Simulation summary

With r2SCAN ΔSCF on r2SCAN+rVV10 geometries, we obtain for an O atom (in HOZn; bonded to H and Zn, and to Zn of the surface) of the adsorbed product of the step O-ZnMe* + H2O → O-Zn(OH)* + CH4 (earlier: ZnMe2 binds at O-H and loses Me as CH4) on hydroxylated wurtzite ZnO(0001), with 5.6 bridging OH per nm² (coverage 0.92 per nm²) (remark: its lab check passed, but had no case like this; the slab has an unscreened polarization field; the slab's own field lowers the top's lines by roughly 0.2 eV against the substrate's; the product may have lower forms) an O 1s binding energy (referenced to the vacuum level of the adsorbate-free surface, calibrated to one measured line) of 534.71 eV, an oxygen 1s core-electron binding energy shift (ΔCEBE) from the same level in the substrate of 1.43 eV and an O 1s CLS in the initial-state approximation, relative to the substrate peak of 0.34 eV. Calculations on a surface O atom (bonded to H and 3 Hf; 1.1 Å below the adsorbate-free surface's top heavy atom) beside reacted PCl3 (split into Cl2P (on Hf and O) and Cl (on Hf)) on hydroxylated m-HfO2(-111) with terminal and bridging OH coverages of 2.3 and 2.3 nm⁻² (coverage 0.76 per nm²) with PBEsol ΔSCF on r2SCAN+rVV10 geometries (remark: its lab check passed, but had no case like this; other products may be lower) yield an O 1s binding energy (referenced to the vacuum level of the adsorbate-free surface, calibrated to one measured line) of 537.40 eV and an oxygen 1s core-electron binding energy shift (ΔCEBE) from the same level in the substrate of 2.05 eV. With PBEsol ΔSCF on r2SCAN+rVV10 geometries, we obtain for a surface O atom (bonded to 2 Al, and to N of the adsorbate; accepting an H bond from O; level with the adsorbate-free surface's top heavy atom) beside reacted atomic N (turned into NH (with H from the slab, on O)) on hydroxyl-covered (0001) face of alpha-Al2O3 bearing 15.3 bridged OH groups per square nanometre (coverage 0.73 per nm²) (remark: its lab check passed, but had no case like this; other products may be lower) an O 1s binding energy (referenced to the vacuum level of the adsorbate-free surface, calibrated to one measured line) of 536.71 eV and an oxygen 1s core-electron binding energy shift (ΔCEBE) from the same level in the substrate of 2.37 eV. With PBEsol ΔSCF on r2SCAN+rVV10 geometries, we obtain for an O atom (in C9H21O3Ti; bonded to C and Ti, and to Zr of the surface) of the adsorbed product of the step O-H* + Ti(OiPr)4 → O-Ti(OiPr)3* + iPrOH on hydroxylated m-ZrO2(001) at a bridging OH coverage of 7.5 nm⁻² (coverage 0.93 per nm²) (remark: its lab check passed, but had no case like this; the product may have lower forms) an O 1s binding energy (referenced to the vacuum level of the adsorbate-free surface, calibrated to one measured line) of 536.23 eV and an oxygen 1s core-electron binding energy shift (ΔCEBE) from the same level in the substrate of 1.10 eV.